monoclinic HfO$_2$ in P2$_1$/c, Zr–vacancy complex (Zr$_\text{Hf}$–V$_\text{O}$), O sublattice position coordinated by 4 Hf atoms, mean separation 2.20 Å, total spin magnetization 0 μB (charge state 0), 1 μB (charge state -1) / r2SCAN (remark: this method missed its lab check) / transition level ε(−1/0) measured from the VBM: 4.31 eV / transition level ε(−1/0) measured down from the CBM: 0.28 eV